First-principles data

In3Ga3SSe5, Pb substituting for Ga (next to 1 In, 2 S and 1 Se) in a sheet, 1 in 9; BEEF-vdW (remark: doubtful: it includes the strain energy of another functional's geometry); substitution energy 1.18 eV
Al3InB2As6 (P1), Ge incorporated on the B sublattice (site 1 of 2), 1 in 4; MS1 (remark: doubtful: it includes the strain energy of another functional's geometry); substitution energy -1.02 eV
Al8PAs6Sb (Pmm2), Si substituting for P, 1 in 4; MACE-MPA-0 (machine-learned potential); substitution energy 1.83 eV
Al2O3 (Pbcn), Ni substituting for Al, 1 in 16; HSE06; substitution energy 5.37 eV
1T-NbSe2 (P-3m1), Re substituting for Nb, 1 in 9; optB88-vdW; substitution energy 1.63 eV
PtTa2S6 (C2/m), Se substituting for S (site 2 of 3), 1 in 18; r2SCAN+D3(BJ); substitution energy 0.47 eV
Ga4PAsSb2 (I-4), Te substituting for P, 1 in 4; PBEsol (remark: doubtful); substitution energy 0.87 eV
Ga2Al5P7 (R3m), Se substituting for P (site 5 of 7), 1 in 21; N12 (remark: doubtful: it includes the strain energy of another functional's geometry); substitution energy 0.89 eV
Al5GaPAs5 (Pmm2), Ge incorporated on the P sublattice, 1 in 4; r2SCAN; substitution energy 2.11 eV
pseudobrookite-type TiAl2O5, Cr incorporated on the Ti sublattice, 1 in 6; PBEsol; substitution energy 3.99 eV
2H-CuScO2, Ta incorporated on the Sc sublattice, 1 in 8; PBEsol; substitution energy 3.62 eV
InSc2N3 (Pmmm), Cd incorporated on the In sublattice, 1 in 4; r2SCAN; substitution energy 1.76 eV